DFT results

crystal & symmetry & system & theory & remark & result \\
\hline
CaLa2CrO6 & R-3 & N substituting for O, 1 in 18 & DFT-r2SCAN & - & spin polarisation near the Fermi level 99.99 %; net spin moment of the cell 5 μB; largest spin moment on one atom 1.749 μB \\
CoAgCu4 & P4mm & neutral Ag-on-Co antisite, 54-atom cell, from the pure elements & PET-OMat-S (machine-learned potential) & - & formation energy 0.11 eV \\
Pd$_3$Ti$_5$ & #123 & - & DFT-HSE06 & - & density of states within about 0.4 eV of the Fermi level 0.622 states/eV per atom \\
hafnium indium carbide & #160 & Nb$_{\mathrm{Hf}}$ (site 1 of 2), substitution level 1/14 & HISS & - & density of states within about 0.4 eV of the Fermi level 0.234 states/eV per atom \\
CuGa$_2$Ti$_6$ & #189 & neutral V$_{\mathrm{Ti}}$ (12-fold site), 27-atom supercell & DFT-r2SCAN & - & density of states within about 0.4 eV of the Fermi level 1.119 states/eV per atom \\
AlFe$_2$Mn & #139 & Ir$_{\mathrm{Fe}}$, substitution level 1/16 & optB88-vdW & - & calculated gap between filled and empty levels 0.000 eV \\
MnO$_2$Rb & #2 & neutral V$_{\mathrm{Rb}}$ (7-fold site), 24-atom supercell & DFT-HSE06 & not the ground state & calculated widest gap near the Fermi level 2.297 eV; calculated gap between filled and empty levels 2.297 eV; net spin moment of the cell 23 μB; largest spin moment on one atom 3.433 μB \\
Ta3Mo & Pmma & - & r²SCAN+SOC & - & density of states within about 0.2 eV of the Fermi level 0.887 states/eV per atom \\
SeTe$_3$W$_2$ & #10 & - & DFT-r2SCAN & - & hole mass (harmonic mean over directions) 1.396 m_e \\
Ca$_3$GaIn$_2$Mg$_3$ & #189 & - & DFT-r2SCAN & doubtful & density of states within about 0.2 eV of the Fermi level 0.488 states/eV per atom \\
AsIn$_6$Sb$_5$ & #99 & neutral As$_{\mathrm{Sb}}$ (site 2 of 5), 24-atom supercell & DFT-HSE06 & - & density of states within about 0.4 eV of the Fermi level 0.349 states/eV per atom \\
Co$_3$Ni$_2$Pt & #141 & - & EAM (force field) & - & lowest optical phonon at the zone centre (negative if imaginary) 75.25 cm⁻¹ \\
GeSnTe$_2$ (100) & #43 & d$_{slab}$ = 19.4 Å & HISS+SOC & - & electron affinity 4.21 eV \\
Pb$_6$S$_2$Se$_3$Te & #156 & Br$_{\mathrm{Se}}$ (site 1 of 3), substitution level 1/12 & AM05 & - & calculated widest gap near the Fermi level 0.228 eV; calculated gap between filled and empty levels 0.000 eV \\
GaIn$_2$SeTe$_2$ & #44 & - & PET-OMAD-S (machine-learned potential) & - & lowest optical phonon at the zone centre (negative if imaginary) 42.65 cm⁻¹ \\
Li2TiN2 & P-3m1 & neutral H interstitial, 45-atom cell & TPSSh & doubtful: the moment doesn't fit the electron count, so bands are partly filled on this k-mesh & calculated widest gap near the Fermi level 0.219 eV; calculated gap between filled and empty levels 0.000 eV; net spin moment of the cell 0.750 μB; largest spin moment on one atom 0.174 μB \\